Crystal & Symmetry & Case & Theory & Remark & Result \\
\hline
TiTaO4 & P21/c & - & HSE & - & largest spin moment on one atom 0.743 μB \\
rhombohedral NdOF & - & - & HSE & - & largest spin moment on one atom 2.826 μB \\
Y2CrMnO6 & P21/c & - & GGA-PBEsol & not the ground state & largest spin moment on one atom 3.299 μB \\
CsVI3 & P63/mmc & (10-10) surface, 20.7 Å film & r²SCAN & not the ground state & largest spin moment on one atom 2.796 μB \\
Mn2HfSnO6 & R3 & - & mBJ & - & largest spin moment on one atom 4.496 μB \\
Cs2CrF6 & - & (110)-oriented film, thickness of about 13 Å, with substitution of the outermost F by H & r²SCAN & - & largest spin moment on one atom 1.844 μB \\
VTlF2 & R-3m & (11-20) surface, 4.9 Å film & HSEsol & - & largest spin moment on one atom 2.420 μB \\
CdNiF4 & Cmmm & - & r2SCAN+rVV10 & - & largest spin moment on one atom 1.766 μB \\
Cr2PdTe6 & - & atomically thin sheet & r²SCAN & doubtful: the moment doesn't fit the electron count, so bands are partly filled on this k-mesh & largest spin moment on one atom 3.082 μB \\
(11-20)-oriented CrAlF6 surface & R-3 & 5.0 Å thick & PBEsol+SOC & - & largest spin moment on one atom 2.749 μB; largest orbital moment on one atom, in size 0.035 μB \\
Mg2Sc2MnS6 & - & (110) film, about 10 Å thick (on the ordered crystal's own axes) & BLYP & - & largest spin moment on one atom 4.354 μB \\
YMn3Al4O12 & Im-3 & - & DFT-LDA & not the ground state & largest spin moment on one atom 3.913 μB \\
Cs2Sb & Pnma & neutral Cs vacancy (11-fold site), 48-atom cell & r²SCAN & doubtful: the result may have an error that comes from the set-up or the analysis & largest spin moment on one atom 0.063 μB \\
ScVO3 & Pnma & - & GAM & - & largest spin moment on one atom 1.891 μB \\
Rb2NaTiF6 & Fm-3m & - & HSEsol & - & largest spin moment on one atom 0.902 μB \\
CoC4N2H8O4 & C2/m & sheet, 1 layer & r2SCAN+rVV10 & - & largest spin moment on one atom 2.644 μB \\